{"formula": "Cu4BeZnGe2Se6Te2", "sg": "No. 6", "xc": "vdW-DF3-opt2", "remark": "doubtful: it includes the strain energy of another functional's geometry", "mixing energy relative to Cu2ZnGeSe3Te and Cu2BeGeSe3Te in the Cm structure [meV per atom]": 4.544}